Simulation summary

PBEsol+DMFT gives Cl substituting for O in LaVO4 (I41/a) (12.5% Cl) a long-time d-shell moment in the paramagnet (maximum over sites) of 0.991 μB and a maximum equal-time d-shell moment of 1.596 μB.